{"formula": "AgSi2Te4", "sg": "No. 5", "case": "NM calculation", "xc": "r2SCAN+rVV10", "density [g/cm³]": 5.43, "cohesive energy [eV/atom]": 3.23, "states at Fermi level [per eV per atom]": 0.189}
{"formula": "ZrNbMn3Si", "sg": "P-3m1", "case": "double counting: fixed, bands: r2scan, kelvin: 600", "xc": "r2SCAN+DMFT at 600 K with a fixed double counting, paramagnetic", "paramagnet's gap by DMFT [eV]": 0.0, "paramagnet's largest lasting local moment along one axis by DMFT [μB]": 0.93, "largest instantaneous local moment along one axis by DMFT [μB]": 2.20}
{"formula": "Mn3Cu3GaGe", "sg": "Amm2", "xc": "r2SCAN", "density [g/cm³]": 7.72, "energy above competing phases [meV/atom]": 99, "cohesive energy [eV/atom]": 3.58, "states at Fermi level [per eV per atom]": 0.49}
{"formula": "Ca2SiAs4S10", "sg": "P-1", "case": "no spin", "xc": "r2SCAN", "density [g/cm³]": 2.81, "cohesive energy [eV/atom]": 3.69}
{"formula": "HgMnF4", "sg": "No. 109", "xc": "r2SCAN+U", "net moment [μB per atom]": 0.0}
{"formula": "CrFeAl10", "sg": "No. 149", "xc": "r2SCAN", "net moment [μB per atom]": 0.0}
{"formula": "Na9Li4Fe3Zr3Ti5O27", "sg": "No. 1", "xc": "HSE06", "theoretical least direct gap [eV]": 3.85}
{"formula": "CaTi2O4", "sg": "No. 88", "xc": "r2SCAN+U", "bulk modulus [GPa]": 147}
{"formula": "RbV2F6", "sg": "Imma", "xc": "r2SCAN", "largest atomic moment [μB]": 1.94, "magnetisation [T]": 0.41, "size of the spin polarisation at Fermi level [%]": 100, "lead of parallel spins over the best other order [meV per magnetic atom]": 12}
{"formula": "NaFe2SbO6", "sg": "No. 57", "xc": "r2SCAN+U", "net moment [μB per atom]": 0.0}
{"formula": "BaAl2O3(TeO3)", "sg": "No. 1", "xc": "r2SCAN", "energy of formation [eV per atom]": -2.6}
{"formula": "MoS2", "sg": "P-62c", "xc": "r2SCAN+D4", "theoretical band gap [eV]": 1.2}